Simulation summary

Rb2LiAlH6 (space group P-3m1), Va_Li[0], 60-atom simulation cell, with respect to the elemental phases; HSE (remark: doubtful: it includes the strain energy of another functional's geometry); defect formation energy 3.48 eV
Sr2Sc2Bi2S (space group I4/mmm), Sr_Bi[0], 35-atom simulation cell, with respect to the elemental phases; r²SCAN; defect formation energy 4.75 eV
Ru3NiAl6 (space group Amm2), neutral Ru vacancy (next to 9 Al, 4 Ni and 1 Ru), 30-atom cell, from the pure elements; GGA-PBEsol; defect formation energy 1.52 eV
Ti3Ta2NbRu6 (space group I4/mmm), Ta_Ti[0] (site 1 of 2), 24-atom simulation cell, with respect to the elemental phases; r²SCAN; defect formation energy 1.21 eV
La2YFe9 (space group R-3m), Va_Fe[0] (site 2 of 3), 36-atom simulation cell, with respect to the elemental phases; r²SCAN; defect formation energy 1.62 eV
SrMg2WN4 (space group Pmn21), neutral N vacancy (3-fold site), 32-atom cell, from the pure elements; HSE (remark: doubtful: it includes the strain energy of another functional's geometry); defect formation energy 3.65 eV
Ti4C2PSe (space group P-6m2), neutral C vacancy, 32-atom cell, from the pure elements; GGA-PBEsol; defect formation energy 2.53 eV
Ba9Ge4O (space group C2/m), Ge_i[0], 28-atom simulation cell, with respect to the elemental phases; SevenNet-0 (machine-learned potential); defect formation energy -0.57 eV
YPd4P2 (space group P42/mnm), Va_Y[0], 28-atom simulation cell, with respect to the elemental phases; GGA-PBEsol; defect formation energy 4.26 eV
Cu3Au-type MgPt3, Va_Pt[0], supercell size: 32 atoms, chemical potential limit: Pt-rich; HSE (remark: doubtful: it includes the strain energy of another functional's geometry); defect formation energy 2.02 eV
HfZrSe2Te2 (space group P3m1), neutral Te-on-Se antisite (site 2 of 4), 48-atom cell, from the pure elements; r2SCAN-L (remark: doubtful: it includes the strain energy of another functional's geometry); defect formation energy 0.77 eV
In3Ga3SeTe5 (space group Cm), Ga_In[0] (site 1 of 3), 36-atom simulation cell, with respect to the elemental phases; rVV10; defect formation energy -0.07 eV
SrRuIrO6 (space group P312), F_i[0], 27-atom simulation cell, with respect to the elemental phases; GGA-PBEsol; defect formation energy -0.95 eV
Sc5Ru4Ga (space group P4/mmm), Va_Ru[0] (site 2 of 2), 40-atom simulation cell, with respect to the elemental phases; PET-OMAD-S (machine-learned potential); defect formation energy 1.23 eV
MgVRuCo (space group F-43m), Ru_Mg[0], 32-atom simulation cell, with respect to the elemental phases; GGA-PBEsol; defect formation energy 1.25 eV
CsCl-type LaTl (space group Pm-3m), Va_La[0], supercell size: 32 atoms, chemical potential limit: La-rich; r2SCAN+SOC (remark: doubtful: it includes the strain energy of another functional's geometry); defect formation energy 1.74 eV
Mg4IrCu3 (space group P4/mmm), Va_Cu[0] (site 1 of 3), 32-atom simulation cell, with respect to the elemental phases; GGA-PBEsol; defect formation energy 0.44 eV
InGa5AlAs7 (space group R3m), Va_As[0] (site 1 of 7), 42-atom simulation cell, with respect to the elemental phases; GAM (remark: doubtful: it includes the strain energy of another functional's geometry); defect formation energy 2.46 eV
Sr3Pd4Sn7 (space group P-1), Va_Sn[0] (12-fold site), 28-atom simulation cell, with respect to the elemental phases; r²SCAN; defect formation energy 0.90 eV
GaAlP2 (space group P21/m), neutral P vacancy (next to 1 Al, 2 Ga and 1 P), 32-atom cell, from the pure elements; HSE (remark: doubtful: it includes the strain energy of another functional's geometry); defect formation energy 2.90 eV
Pt5S4Se6 (space group P-3m1), neutral Pt interstitial, 60-atom cell, from the pure elements; r2SCAN+D3(BJ); defect formation energy 1.62 eV
La5Pd2Au (space group I4/mcm), Va_La[0] (12-fold site), 32-atom simulation cell, with respect to the elemental phases; r2SCAN+SOC (remark: doubtful: it includes the strain energy of another functional's geometry); defect formation energy 1.28 eV
SnSi2Ge3 (space group P-4m2), neutral Ge vacancy (site 4 of 4), 24-atom cell, from the pure elements; HSE (remark: doubtful: it includes the strain energy of another functional's geometry); defect formation energy 1.65 eV
HfNi2B2 (space group I4/mmm), neutral Ni vacancy, 25-atom cell, from the pure elements; r2SCAN+rVV10; defect formation energy 2.58 eV
Y5CS5 (space group P-1), C_i[0], 33-atom simulation cell, with respect to the elemental phases; MACE-MPA-0 (machine-learned potential); defect formation energy -0.24 eV
HfZrS3Te (space group P-3m1), S_Hf[0], 36-atom simulation cell, with respect to the elemental phases; r2SCAN+D3(BJ); defect formation energy 7.23 eV
MgSc2In (space group Cmcm), neutral Sc vacancy, 32-atom cell, from the pure elements; HSE (remark: doubtful: it includes the strain energy of another functional's geometry); defect formation energy 1.49 eV
Y3RuGa3Ge2 (space group P31m), Ga_Ge[0], 27-atom simulation cell, with respect to the elemental phases; GGA-PBEsol; defect formation energy 0.41 eV
La2Ru2Al (space group Immm), neutral Al vacancy, 35-atom cell, from the pure elements; GGA-PBEsol; defect formation energy 2.62 eV
Pt8Sb (space group I4/mmm), neutral Pt vacancy (next to 10 Pt and 2 Sb), 27-atom cell, Sb-rich; GGA-PBEsol; defect formation energy 0.27 eV
ScRhGaAl4 (space group P4/mmm), Va_Rh[0], 28-atom simulation cell, with respect to the elemental phases; MS-B86bl (remark: doubtful: it includes the strain energy of another functional's geometry); defect formation energy 3.52 eV
Zr4CuC2N (space group R-3m), Va_C[0], 32-atom simulation cell, with respect to the elemental phases; r²SCAN (remark: doubtful: the cells may differ in a second way, such as a distortion that only some of them made, so their differences needn't come from the stated change); defect formation energy 2.38 eV